ordered ZnSe0.25S0.75 (space group P-43m, #215), (110) surface, outermost layer Zn2SeS, subsurface Zn2S2, from the bulk band edges; HSE06; electron affinity χ 3.6 eV
SrCa5O6 (space group C2/m), Li on Ca's site, site 4h at 0 0.17 0.5; r2SCAN with HSE06 band edges (remark: further charges may be stable); free-to-bound emission linewidth at 300 K (electron capture in charge state 0) 0.61 eV
YPS (space group Pnma, #62), yttrium monovacancy (V_Y), 4c position, (x, y, z) = (0.01, 0.25, 0.15), growth chemical potentials minimizing the defect's E_form; r2SCAN with HSE06 band edges (remark: further charges may be stable); defect formation energy E^f for a mid-gap Fermi level 2.89 eV
yttrium metaborate (YB3O6) (space group Ibam, #72), oxygen monovacancy (V_O), 16k site at (0.15, 0.4, 0.15); DD-RSH-CAM; (2+/0) charge transition level above the VBM 5.08 eV; (2+/0) charge transition level below the CBM 4.06 eV; (0/-) charge transition level above the VBM 7.81 eV; (0/-) charge transition level below the CBM 1.33 eV; (-/2-) charge transition level above the VBM 8.14 eV; (-/2-) charge transition level below the CBM 1.00 eV
Mg4TeSe3 (space group R3m), Te vacancy; r2SCAN+rVV10 with HSE06 band edges; (2+/+) charge transition level above the VBM 0.79 eV; (2+/+) charge transition level below the CBM 1.66 eV; (+/0) charge transition level above the VBM 0.86 eV; (+/0) charge transition level below the CBM 1.59 eV
Ru0.067In0.933Sb (space group F-43m, #216), configurationally random alloy; r2SCAN+rVV10; mean nearest-neighbor In–Sb bond distance 2.83 Å; mean nearest-neighbor Ru–Sb bond distance 2.54 Å
Ca2HfS4 (space group Cmmm), (010) surface, ending in half a plane of HfS2 over S, from the bulk band edges; r²SCAN; electron affinity χ 4.2 eV
L12 Al3Li, (111) surface, outermost layer Al3Li, subsurface Al3Li; r²SCAN; surface energy γ 0.8 J m⁻²
wurtzite zinc selenide, terbium on the zinc site (Tb_Zn); HSE06 (remark: 4f levels left out); (+/0) charge transition level above the VBM 2.43 eV; (+/0) charge transition level below the CBM 0.02 eV
ZnAl2GeN4 (space group I-42m), N vacancy; DD-RSH-CAM; (0/-) charge transition level above the VBM 4.51 eV; (0/-) charge transition level below the CBM 0.37 eV
AlBeLa3S7 (space group P63, #173), zirconium on the lanthanum site (Zr_La); r2SCAN with HSE06 band edges; (+/0) charge transition level above the VBM 2.14 eV; (+/0) charge transition level below the CBM 0.86 eV; (0/-) charge transition level above the VBM 2.77 eV; (0/-) charge transition level below the CBM 0.24 eV
gallium arsenate (GaAsO4) (space group C2221, #20), (001) surface, outermost layer half a plane of Ga, subsurface O; r²SCAN; energy of occupied surface states above the valence band maximum 0.63 eV; isotropic part of the surface stress tensor (positive for tension) -1.2 N/m
ordered CuAlTe1.5S0.5 (space group C2, #5), (11-1) surface, outermost layer CuAlTeS, subsurface Cu, from the bulk band edges; r2SCAN+rVV10; electron affinity χ 3.7 eV
AgRh0.5In0.5O2 (space group R-3m, #166), configurationally random alloy; r²SCAN; mean atomic volume 14 Å^3/atom
Ag3CuIn4Te8 (space group P-4), (110) surface, ending in AgCuIn2Te4 over Te, from the bulk band edges; HSE06; VBM depth below vacuum 5.4 eV
GaCa4N (space group Cmcm, #63); r2SCAN+rVV10; energy per unit area required to peel a layer from the bulk 58.0 meV Å⁻²; energy of exfoliation 163 meV/atom; exfoliation energy for a more favorable stacking order 62.8 meV Å⁻²; Fermi-level DOS of the isolated layer 0.51 per eV per atom; Φ_monolayer 2.79 eV
Y7LaO12 (space group I212121, #24), (011) surface, outermost layer YO3, subsurface 2 Y and, on the other side, outermost layer O, subsurface LaO; r²SCAN; mean surface excess energy per unit area 1.24 J m⁻²; energy of occupied surface states above the valence band maximum 0.19 eV; E_CBM − E_SS (lowest unoccupied surface state) 0.57 eV; directionally averaged mean tensile surface stress f 0.4 N/m
Au2Sb3Xe2F19 (space group P-1, #2), (11-1) surface, outermost layer F, subsurface F and F, from the bulk band edges; r2SCAN+rVV10; VBM depth below vacuum 8.3 eV
monoclinic ZrO2 (space group P21/c), Hf on Zr's site next to Si on Zr's site; HSE06 (remark: some electrons of Hf_Zr–Si_Zr(-2) may be the host's own); total magnetic moment in charge state -2 0 μB
Ga3PdMg3 (space group C2/m, #12), (20-1) surface, outermost layer Mg, subsurface Mg and Mg; r²SCAN; surface energy γ 0.9 J m⁻²
Na2CrO4·4H2O (space group P21/c, #14), (001) surface, outermost layer H, subsurface half a plane of Na and O, from the bulk band edges; HSE06; electron affinity χ 3.1 eV
orthorhombic molybdenum monoboride, (B_Mo + Mo_B) defect complex, charge: 0; r²SCAN (remark: ends as another defect, in which an exchanged atom lies far from the site that it was given); ΔE for site exchange of a nearby atom pair 5.63 eV
wurtzite aluminum arsenide (space group P63mc, #186), arsenic self-interstitial (As_i); r2SCAN with HSE06 band edges (remark: further charges may be stable); (3+/+) charge transition level above the VBM 0.14 eV; (3+/+) charge transition level below the CBM 2.26 eV; (0/-) charge transition level above the VBM 1.16 eV; (0/-) charge transition level below the CBM 1.23 eV
SnIn2CdAs4 (space group I-42m, #121), (101) surface, outermost layer half a plane of Cd, subsurface As; r2SCAN+rVV10; isotropic part of the surface stress tensor (positive for tension) 0.2 N/m
Al0.208In1.792O3 (space group R-3c, #167), configurationally random alloy; HSE06; calculated bandgap 2.8 eV
Zr8N5 (space group P-4m2, #115), (101) surface, outermost layer 2 Zr, subsurface Zr2N2; r²SCAN; vacuum work function 3.0 eV
wurtzite beryllium telluride (space group P63mc, #186), beryllium self-interstitial (Be_i); HSE06; (2+/+) charge transition level above the VBM 1.28 eV; (2+/+) charge transition level below the CBM 1.63 eV; (+/0) charge transition level above the VBM 1.62 eV; (+/0) charge transition level below the CBM 1.29 eV; (0/-) charge transition level above the VBM 2.11 eV; (0/-) charge transition level below the CBM 0.81 eV
SnCoZr (space group P-62m, #189), (0001) surface, outermost layer Co2Sn3, subsurface Zr3Co; r²SCAN; vacuum work function 4.5 eV
Cu2LaO4 (space group C2/c, #15), (111) surface, outermost layer Cu, subsurface O and, on the other side, outermost layer O, subsurface LaO; r²SCAN; mean surface excess energy per unit area 1.07 J m⁻²; energy of occupied surface states above the valence band maximum 0.25 eV; directionally averaged mean tensile surface stress f 1.3 N/m
jadeite (AlNaSi2O6), (100) surface, outermost layer half a plane of NaAl, subsurface O; r²SCAN; outward relaxation of surface Na atoms relative to the slab center 0.00 Å; outward relaxation of surface Al atoms relative to the slab center -1.30 Å
SnAuCu (space group I4/mmm, #139), (Au_Cu + Cu_Au) defect complex, charge: 0; r²SCAN; ΔE for site exchange of a nearby atom pair 0.40 eV
BaSF (space group C2/m, #12), (111) surface, outermost layer SF, subsurface 2 Ba; r²SCAN; calculated surface band gap 2.60 eV